Compound	Space group	Method	Near-Fermi-level density of states (DOS, window half-width ≈ 0.4 eV) [states/eV per atom]
Pt2La7Te2	Imm2	DFT-PBEsol	1.106